Relaxed structures from a DFT study of Si3Ge (P-4m2) with Mg on 6.25% of the Ge sites (7.5×10²⁰ cm⁻³); ordered alloy, periodic array of neutral dopants, at the undoped r2SCAN lattice

They can include metastable forms, forms that only their symmetry keeps from distorting, and reference structures, such as a clean host or a free molecule. Many lattices were held, and may come from another functional.

A doped cell (15 Ge, 1 Mg and 48 Si atoms, net moment 0.7 μB), relaxed in r2SCAN on the undoped crystal's lattice:
64
Lattice="0 0 -10.9852 7.7711 7.7711 5.4926 7.7711 -7.7711 -5.4926" pbc="T T T"
Si 7.771 -5.728 -14.956
Si 5.82 -5.808 -13.687
Si 9.722 -5.808 -13.687
Si 5.806 -3.866 -12.359
Si 9.736 -3.866 -12.359
Ge 3.855 -3.855 -10.985
Ge 7.771 -3.882 -10.988
Ge 7.771 0 -10.981
Si 7.771 -5.828 -9.595
Si 3.869 -1.933 -9.569
Si 7.771 -1.944 -9.578
Si 11.673 -1.933 -9.569
Si 3.869 1.933 -9.569
Si 7.771 1.944 -9.578
Si 11.673 1.933 -9.569
Si 5.825 -1.946 -8.239
Si 9.717 -1.946 -8.239
Si 5.825 1.946 -8.239
Si 9.717 1.946 -8.239
Si 5.838 -3.902 -6.909
Si 9.704 -3.902 -6.909
Si 1.943 0 -6.883
Si 5.827 0 -6.9
Si 9.715 0 -6.9
Si 13.599 0 -6.883
Si 5.838 3.902 -6.909
Si 9.704 3.902 -6.909
Ge 3.916 -3.916 -5.493
Ge 7.771 -3.89 -5.491
Ge 0 0 -5.493
Ge 3.889 0 -5.49
Ge 7.771 0 -5.497
Ge 11.653 0 -5.49
Ge 3.916 3.916 -5.493
Ge 7.771 3.89 -5.491
Si 3.905 -1.965 -4.119
Si 11.637 -1.965 -4.119
Si 7.771 -1.936 -4.09
Si 7.771 1.936 -4.09
Si 3.905 1.965 -4.119
Si 11.637 1.965 -4.119
Si 7.771 5.728 -3.971
Si 1.963 -1.951 -2.79
Si 13.579 -1.951 -2.79
Si 1.963 1.951 -2.79
Si 13.579 1.951 -2.79
Si 5.825 -1.946 -2.746
Si 9.717 -1.946 -2.746
Si 5.825 1.946 -2.746
Si 9.717 1.946 -2.746
Si 5.82 5.808 -2.702
Si 9.722 5.808 -2.702
Si 2.044 0 -1.522
Si 13.499 0 -1.522
Si 5.835 0 -1.403
Si 9.707 0 -1.403
Si 5.806 3.866 -1.374
Si 9.736 3.866 -1.374
Mg 0 0 0
Ge 3.881 0 -0.002
Ge 11.661 0 -0.002
Ge 3.855 3.855 0
Ge 7.771 3.882 -0.003
Si 7.771 5.828 1.391
